Within DFT-HSE06, Fe in an interstitial position (Fe_i) in alpha-quartz SiO2 (M_tot = 4 μ_B at q = +2, M_tot = 3 μ_B at q = +1) (remark: such energies were too low in their lab check) is found to have a vertical emission energy if radiative (electron capture at charge +2) of 2.90 eV, a vertical photoionization energy (electron release from charge +1) of 5.15 eV, a vertical emission energy if radiative (hole capture at charge +1) of 2.67 eV and a vertical photoionization energy (hole release from charge +2) of 4.93 eV.
The complex formed by a Zn-on-Ga antisite defect and Si incorporated on the Ga sublattice (Zn_Ga–Si_Ga) in indium gallium zinc oxide InGaZnO4 [P2/m] (cation-ordered structure, lowest-energy configuration for each charge state) was studied in HSEsol (remark: not checked against measurements), where its relaxation volume (charge 0) equals -0.2 Å³, its slope of the formation energy with tensile biaxial strain in the (001) plane (charge 0) equals 84 meV/% and its slope of the formation energy with tensile strain under uniaxial stress along [100] (charge 0) equals 33 meV/%.